First-principles data

Si2ON2 (space group No. 36) by r2SCAN -> lattice thermal conductivity in its best direction at 300 K by the Boltzmann equation in r2SCAN 99.05 W/(m K)
Sc2YTe (space group No. 63) by r2SCAN+rVV10 -> volume 25 Å³ per atom
Mn2HgCuO6 (space group No. 2) by HSE06, on the structure from r2SCAN+U, of the electrons alone, at long wavelengths -> refractive index 2.612, birefringence 0.134
MoCuO4-III by r2SCAN+U -> formation energy -1.6 eV per atom [experimental value: formation enthalpy = -225 kcal/mol (298 K)]
Ti5Li4O12 (space group No. 15) by Boltzmann equation in r2SCAN+U -> ratio of the best direction's lattice thermal conductivity to the worst's at 300 K by the Boltzmann equation in r2SCAN+U 1.44, lattice thermal conductivity in its worst direction at 300 K by the Boltzmann equation in r2SCAN+U 2.52 W/(m K), mean width of the phonons, as a share of their frequency, in r2SCAN+U at 300 K 5.0 %, mean lattice thermal conductivity at 300 K by the Boltzmann equation in r2SCAN+U 3.14 W/(m K)
CdBaOTe (space group No. 129) by TASK -> calculated band gap 0.0 eV
BeNaSb (space group No. 194) by MPB, on r2SCAN with the gap of HSE06 -> least pitch of two waveguides at 1550 nm 1162 nm
Tm2PbS4 (space group No. 62) by HSE06 -> formation energy -1.8 eV per atom